When substitutional Zr at a lattice site 3.9 Å below the stepped Ru(101̄5) surface is calculated with RPBE on rescaled rev-vdW-DF2 geometries (remark: the same calculation in rev-vdW-DF2 missed its lab check on pure metals), the Zr-for-Ru substitution energy vs. solid zirconium and ruthenium is -0.59 eV. We ran RPBE on r2SCAN geometries on substitutional Mg on the Zr site in amorphous Ru₅₀Zr₅₀ (average over sites) (remark: not checked against measurements; a learned potential made the glass; only 1 site gave a value) and found that its formation energy of the substitutional atom, bulk Mg and Zr references is 1.04 eV. When a δ-Ni₂Si(100) slab with one atom of its terminating Ni plane replaced by Sc (indexed with b < a < c) is calculated with RPBE on rescaled rev-vdW-DF2 geometries (remark: the same calculation in rev-vdW-DF2 missed its lab check on pure metals; the clean slab may be magnetic), the energy to replace one nickel atom with scandium, using solid scandium and ferromagnetic solid nickel as reservoirs is -0.74 eV. We ran rev-vdW-DF2 on substitutional Rh at the Al site 2.5 Å below the Al/Sc-terminated Al₃Sc(111) surface (remark: this method missed its lab check on pure metals) and found that its Rh-for-Al substitution energy vs. solid rhodium and aluminum is -0.72 eV and its segregation energy relative to the equivalent site 4.9 Å below the surface (negative if this site is favored) is 0.15 eV. When Ni-substituted hexagonal MoSi₂(101̄1) (one Mo site, 2.4 Å below the Si-terminated surface) is calculated with RPBE on rescaled rev-vdW-DF2 geometries (remark: the same calculation in rev-vdW-DF2 missed its lab check on pure metals), the energy of substituting an atom from ferromagnetic solid nickel for molybdenum, with the removed atom going to solid molybdenum is 0.88 eV and the segregation energy relative to the equivalent site 4.6 Å below the surface (negative if this site is favored) is -0.71 eV. When Mg in place of one Zr atom 4.3 Å below the Si-terminated ZrSi2(021) surface (axes c < a < b) is calculated with RPBE on rescaled rev-vdW-DF2 geometries (remark: the same calculation in rev-vdW-DF2 missed its lab check on pure metals), the Mg-for-Zr substitution energy vs. solid magnesium and zirconium is 3.09 eV and the segregation energy relative to the equivalent site 4.6 Å below the surface (negative if this site is favored) is 0.10 eV. We ran BEEF-vdW on rescaled rev-vdW-DF2 geometries on Zr in place of one Al atom in the top plane of the Al/Co-terminated CoAl(110) surface (remark: the same calculation in rev-vdW-DF2 missed its lab check on pure metals) and found that its Zr-for-Al substitution energy vs. solid zirconium and aluminum is -0.06 eV and its segregation energy relative to the equivalent site 4.1 Å below the surface (negative if this site is favored) is -1.01 eV. When Zn in place of one Ta atom 0.9 Å below the N-terminated ε-TaN(10-11) surface is calculated with BEEF-vdW on rescaled rev-vdW-DF2 geometries (remark: the same calculation in rev-vdW-DF2 missed its lab check on pure metals), the Zn-for-Ta substitution energy vs. solid zinc and tantalum is 1.93 eV and the segregation energy relative to the equivalent site 3.3 Å below the surface (negative if this site is favored) is -1.43 eV. We ran BEEF-vdW on rescaled rev-vdW-DF2 geometries on W in place of one Ti atom 1.3 Å below the Si-terminated C49-TiSi2(021) surface (axes a < c < b) (remark: the same calculation in rev-vdW-DF2 missed its lab check on pure metals; the real surface would probably be partly covered by its own adatoms) and found that its W-for-Ti substitution energy vs. solid tungsten and titanium is 1.23 eV and its segregation energy relative to the equivalent site 4.5 Å below the surface (negative if this site is favored) is -0.24 eV. When Ta in place of one Al atom 4.2 Å below the Al/Ru-terminated RuAl(110) surface is calculated with rev-vdW-DF2 (remark: this method missed its lab check on pure metals), the Ta-for-Al substitution energy vs. solid tantalum and aluminum is -0.47 eV. When one Pd-for-Si substitution 1.5 Å deep in CoSi₂(111) with Si termination (structural relaxation displaces palladium from the site) is calculated with BEEF-vdW on rescaled rev-vdW-DF2 geometries (remark: the same calculation in rev-vdW-DF2 missed its lab check on pure metals; the thin clean slab is slightly more stable with its upper planes slid), the Pd-for-Si substitution energy vs. solid palladium and silicon is 0.45 eV and the segregation energy relative to the equivalent site 6.1 Å below the surface (negative if this site is favored) is -0.42 eV. When H in place of one Ti atom 3.1 Å below the Si/Ti-terminated TiSi(210) surface (axes b < c < a, H sits at the side of the vacancy, whose formation is included) is calculated with BEEF-vdW on rescaled rev-vdW-DF2 geometries (remark: the same calculation in rev-vdW-DF2 missed its lab check on pure metals), the ΔE_sub for H replacing Ti, gas-phase ½ H₂ and solid Ti references is 3.25 eV and the segregation energy relative to the equivalent site 5.1 Å below the surface (negative if this site is favored) is -0.19 eV. We ran BEEF-vdW on rescaled rev-vdW-DF2 geometries on one Rh-for-Si substitution 0.4 Å deep in NbSi₂(101̄2) with Si termination (remark: the same calculation in rev-vdW-DF2 missed its lab check on pure metals) and found that its Rh-for-Si substitution energy vs. solid rhodium and silicon is 0.58 eV and its segregation energy relative to the equivalent site 4.1 Å below the surface (negative if this site is favored) is -0.81 eV. When Mo(111) with one top-layer Mo atom replaced by Ag is calculated with RPBE on rescaled rev-vdW-DF2 geometries (remark: the same calculation in rev-vdW-DF2 missed its lab check on pure metals), the Ag-for-Mo substitution energy vs. solid silver and molybdenum is -0.25 eV and the segregation energy relative to the equivalent site 5.2 Å below the surface (negative if this site is favored) is -2.52 eV. When Nb(110) with one top-layer Nb atom replaced by Rh is calculated with r2SCAN+rVV10 on rescaled rev-vdW-DF2 geometries (remark: the same calculation in rev-vdW-DF2 missed its lab check on pure metals), the Rh-for-Nb substitution energy vs. solid rhodium and niobium is -1.24 eV and the segregation energy relative to the equivalent site 4.6 Å below the surface (negative if this site is favored) is 0.23 eV. We ran BEEF-vdW on rescaled rev-vdW-DF2 geometries on one H solute atom at a substitutional site 5.2 Å under the FM Ni(100) surface (H off-centre in the vacancy, vacancy formation energy included) (remark: the same calculation in rev-vdW-DF2 missed its lab check on pure metals) and found that its H-for-Ni substitution energy vs. ½ H₂(g) and ferromagnetic bulk Ni is 1.48 eV. When substitutional Sc at the Ta site 1.3 Å below the Al-terminated Al₃Ta(110) surface is calculated with RPBE on rescaled rev-vdW-DF2 geometries (remark: the same calculation in rev-vdW-DF2 missed its lab check on pure metals), the Sc-for-Ta substitution energy vs. solid scandium and tantalum is -0.21 eV and the segregation energy relative to the equivalent site 4.0 Å below the surface (negative if this site is favored) is -0.18 eV. We ran rev-vdW-DF2 on substitutional S at the Ni site 1.6 Å below the Ni/Si-terminated NiSi(010) surface (indexed with b < a < c) (remark: this method missed its lab check on pure metals; metastable, as the impurity lies over 1 eV lower away from the site) and found that its substitutional incorporation energy of S from H₂S gas, with H₂ released and the displaced Ni placed in ferromagnetic solid Ni is 2.40 eV and its segregation energy relative to the equivalent site 5.0 Å below the surface (negative if this site is favored) is -0.69 eV. We ran r2SCAN meta-GGA on substitutional V on the Ru site in amorphous Ru₅₀Ti₅₀ (average over sites) (remark: not checked against measurements; a learned potential made the glass) and found that its formation energy of the substitutional atom, bulk V and Ru references is 0.56 eV. We ran r2SCAN+rVV10 on rescaled rev-vdW-DF2 geometries on substitutional Rh at the Mo site 4.1 Å below the Si-terminated Mo₃Si(110) surface (remark: the same calculation in rev-vdW-DF2 missed its lab check on pure metals) and found that its Rh-for-Mo substitution energy vs. solid rhodium and molybdenum is 0.64 eV. We ran PBEsol on r2SCAN geometries on substitutional Mg on the Ru site in amorphous Ru₇₂B₂₈ (average over sites) (remark: not checked against measurements; a learned potential made the glass) and found that its formation energy of the substitutional atom, bulk Mg and Ru references is 0.06 eV. We ran RPBE on r2SCAN geometries on substitutional Si on the W site in amorphous W₆₄B₂₀N₁₆ (average over sites) (remark: not checked against measurements; a learned potential made the glass) and found that its formation energy of the substitutional atom, bulk Si and W references is 0.40 eV. We ran BEEF-vdW on rescaled rev-vdW-DF2 geometries on Ag in place of one Sc atom 4.8 Å below the Sc-terminated ScSi(010) surface (axes c < a < b) (remark: the same calculation in rev-vdW-DF2 missed its lab check on pure metals) and found that its Ag-for-Sc substitution energy vs. solid silver and scandium is 2.53 eV. When Ir in place of one Si atom 4.2 Å below the Si-terminated MnP-type RhSi(011) surface (axes b < a < c) is calculated with rev-vdW-DF2 (remark: this method missed its lab check on pure metals), the Ir-for-Si substitution energy vs. solid iridium and silicon is 3.72 eV.